Simulation summary

HSE06 hybrid DFT run on Si, substitutional B atom neighboring a substitutional Pt atom, charge 0, spin 1/2, about C3v symmetry, nucleus: Pt with 1 B at 2.16 Å and 3 Si at 2.38 Å, part of the defect, 2.16 Å from the atom with the most spin (remark: transition-metal guests' couplings missed their lab check) finished: ¹⁹⁵Pt hyperfine A-tensor eigenvalue closest to zero = 1170 MHz, middle-magnitude principal ¹⁹⁵Pt HFCC = 1170 MHz, ¹⁹⁵Pt hyperfine A-tensor eigenvalue of greatest magnitude = 1974 MHz, core-polarization part of the isotropic ¹⁹⁵Pt hyperfine coupling = 21.7 MHz
HSE06 hybrid DFT run on GaInO4Zn in P2/m, Pt atom occupying a Ga lattice site, Ga and Zn ordered in rows, charge 0, spin 1/2, about Cs symmetry, nucleus: Pt with 5 O at 2.02 to 2.18 Å, part of the defect and with the most spin (remark: transition-metal guests' couplings missed their lab check; much of the isotropic part may be the PAW potential's error; the orbital term is left out, and may be large) finished: ¹⁹⁵Pt hyperfine A-tensor eigenvalue closest to zero = 655 MHz, middle-magnitude principal ¹⁹⁵Pt HFCC = 921 MHz, ¹⁹⁵Pt hyperfine A-tensor eigenvalue of greatest magnitude = 1519 MHz, core-polarization part of the isotropic ¹⁹⁵Pt hyperfine coupling = -1045 MHz
HSE06 hybrid DFT run on OZn, Pt atom occupying a Zn lattice site, charge +1, spin 1/2, about Cs symmetry, nucleus: Pt with 5 O at 2.03 to 2.21 Å, part of the defect and with the most spin (remark: transition-metal guests' couplings missed their lab check; much of the isotropic part may be the PAW potential's error; the orbital term is left out, and may be large) finished: ¹⁹⁵Pt hyperfine A-tensor eigenvalue closest to zero = 800 MHz, middle-magnitude principal ¹⁹⁵Pt HFCC = 1011 MHz, ¹⁹⁵Pt hyperfine A-tensor eigenvalue of greatest magnitude = 1609 MHz, core-polarization part of the isotropic ¹⁹⁵Pt hyperfine coupling = -1048 MHz